Simulation summary

formula	space group	system	theory	remark	result
stannite Cu<sub>2</sub>ZnSiTe<sub>4</sub>	I-42m	substitutional Zr impurity at the Zn site, 1 of 5 replaced	r2SCAN+D3(BJ)	doubtful: the run may have ended in a false, metastable or unconverged electronic or spin state	total spin moment per cell 0.499 Bohr magnetons; largest single-site spin moment (m<sub>max</sub>) 0.304 Bohr magnetons
In<sub>6</sub>NAs<sub>5</sub>	Cm	substitutional Sn impurity at the As site (site 2 of 3), 1 of 15 replaced	GGA-PBEsol	doubtful	total spin moment per cell 0.180 Bohr magnetons; largest single-site spin moment (m<sub>max</sub>) 0.026 Bohr magnetons
α-nickel molybdate	C2/m	substitutional Co impurity at the Mo site (site 2 of 2), 1 of 4 replaced	vdW-DF-cx	doubtful: the moment doesn't fit the electron count, so bands are partly filled on this k-mesh	total spin moment per cell 9.388 Bohr magnetons; largest single-site spin moment (m<sub>max</sub>) 1.708 Bohr magnetons
FeIr<sub>3</sub>Ag<sub>2</sub>Rh<sub>10</sub>	Pmm2	far configuration	BEEF-vdW	doubtful	total spin moment per cell 3.881 Bohr magnetons
K<sub>2</sub>SrBe<sub>2</sub>F<sub>8</sub>	R-3m	substitutional Li impurity at the Be site, 1 of 8 replaced	GGA-PBEsol	-	total spin moment per cell 1 Bohr magnetons; largest single-site spin moment (m<sub>max</sub>) 0.111 Bohr magnetons
Ba2ZrTiO6	P4mm	Fe substituting for Ti, 1 in 4	r2SCAN+rVV10	-	total spin moment per cell 4 Bohr magnetons; largest single-site spin moment (m<sub>max</sub>) 3.213 Bohr magnetons
wurtzite-derived Mg<sub>2</sub>PN<sub>3</sub>	-	substitutional Ti impurity at the Mg site, 1 of 12 replaced	GGA-PBEsol	-	total spin moment per cell 2 Bohr magnetons; largest single-site spin moment (m<sub>max</sub>) 1.171 Bohr magnetons
monazite-type BiPO4	P21/c	Si substituting for P, 1 in 4	r²SCAN	-	total spin moment per cell 0.998 Bohr magnetons; largest single-site spin moment (m<sub>max</sub>) 0.199 Bohr magnetons
MgZn2O3	P-3m1	Ag substituting for Zn (site 2 of 2), 1 in 16	r2SCAN+rVV10	-	total spin moment per cell 1 Bohr magnetons; largest single-site spin moment (m<sub>max</sub>) 0.381 Bohr magnetons
MgCd<sub>2</sub>SeTe<sub>2</sub>	P3m1	substitutional Sb impurity at the Te site (site 4 of 4), 1 of 12 replaced	r2SCAN+D3(BJ)	doubtful: the moment doesn't fit the electron count, so bands are partly filled on this k-mesh	total spin moment per cell 0.556 Bohr magnetons; largest single-site spin moment (m<sub>max</sub>) 0.136 Bohr magnetons
barium hexafluoroplumbate	R-3m	neutral F-site vacancy, supercell of 24 atoms	TASK	-	total spin moment per cell 0.998 Bohr magnetons; largest single-site spin moment (m<sub>max</sub>) 0.338 Bohr magnetons
half-Heusler TiPtGe	F-43m	substitutional Gd impurity at the Ti site, 1 of 8 replaced	GGA-PBEsol	doubtful	total spin moment per cell 7.771 Bohr magnetons; largest single-site spin moment (m<sub>max</sub>) 6.940 Bohr magnetons
delafossite cuprous aluminate	R-3m	substitutional Ti impurity at the Cu site, 1 of 13 replaced	PBEsol+U	-	total spin moment per cell 3 Bohr magnetons; largest single-site spin moment (m<sub>max</sub>) 1.944 Bohr magnetons
CaAgAsO<sub>4</sub>	Cmcm	substitutional Mo impurity at the As site, 1 of 4 replaced	r²SCAN	doubtful: the moment doesn't fit the electron count, so bands are partly filled on this k-mesh	total spin moment per cell 0.836 Bohr magnetons; largest single-site spin moment (m<sub>max</sub>) 0.383 Bohr magnetons
gadolinium aluminate	R-3c	neutral Gd-on-Al antisite defect, supercell of 40 atoms	r²SCAN	-	total spin moment per cell 63 Bohr magnetons; largest single-site spin moment (m<sub>max</sub>) 6.757 Bohr magnetons
Rb<sub>2</sub>MgMnF<sub>6</sub>	P4/mmm	substitutional Zn impurity at the Mg site, 1 of 4 replaced	r2SCAN+rVV10	not the ground state	total spin moment per cell 20 Bohr magnetons; largest single-site spin moment (m<sub>max</sub>) 4.392 Bohr magnetons
Ag<sub>2</sub>CuVTe<sub>4</sub>	P-42m	substitutional Co impurity at the Cu site, 1 of 4 replaced	r²SCAN	-	total spin moment per cell 2 Bohr magnetons; largest single-site spin moment (m<sub>max</sub>) 2.006 Bohr magnetons
In2MnTeO8	Cmmm	Mg substituting for In, 1 in 4	GGA-PBEsol	-	total spin moment per cell 5 Bohr magnetons; largest single-site spin moment (m<sub>max</sub>) 2.318 Bohr magnetons
hexagonal perovskite Ba<sub>3</sub>CaRu<sub>2</sub>O<sub>9</sub>	-	substitutional F impurity at the O site (next to 1 Ru), 1 of 18 replaced	GGA-PBEsol	not the ground state	total spin moment per cell 7 Bohr magnetons; largest single-site spin moment (m<sub>max</sub>) 0.965 Bohr magnetons
ZrTiGe<sub>2</sub>O<sub>8</sub>	P2	neutral Ge-site vacancy (site 2 of 2), supercell of 24 atoms	GGA-PBEsol	-	total spin moment per cell 4 Bohr magnetons; largest single-site spin moment (m<sub>max</sub>) 0.601 Bohr magnetons
La2FeZnO6	R-3	neutral Fe-on-La antisite, 40-atom cell	HSE	doubtful: the run may have ended in a false, metastable or unconverged electronic or spin state	total spin moment per cell 13 Bohr magnetons; largest single-site spin moment (m<sub>max</sub>) 4.191 Bohr magnetons
corundum-type indium(III) oxide	-	substitutional Ir impurity at the In site, 1 of 12 replaced	GGA-PBEsol	doubtful	total spin moment per cell 0.125 Bohr magnetons; largest single-site spin moment (m<sub>max</sub>) 0.072 Bohr magnetons
tribarium silicate	I4/mcm	substitutional Bi impurity at the Ba site (10-fold site), 1 of 12 replaced	r²SCAN	-	total spin moment per cell 1 Bohr magnetons
germanium phosphide	-	substitutional O impurity at the P site in a sheet, 1 of 18 replaced	GGA-PBEsol	doubtful	total spin moment per cell 0.499 Bohr magnetons; largest single-site spin moment (m<sub>max</sub>) 0.020 Bohr magnetons